First-principles data

Formula & Space group & Case & observed & Theory & Calculated smallest direct gap [eV] \\
\hline
GaAlN2 & P3m1 & +1% uniaxial strain along [1-100] & - & GGA-PBEsol & 2.776 \\
SnGeO$_2$ & P4/nmm & (001)-plane biaxial strain: -1.5% & - & rVV10 & 2.078 \\
BiLi$_5$O & F$\bar{4}$3m & - & - & PBE0@PBE & 1.322 \\
TiO2 & P3221 & - & TiO2 (anatase, I41/amd): smallest direct gap 3.5 eV & GGA-PBE & 3.433 \\